crystal  space group  theory  electronic permittivity by r2SCAN
monoclinic Ge1 S3 Si1  No. 14  r²SCAN  5.85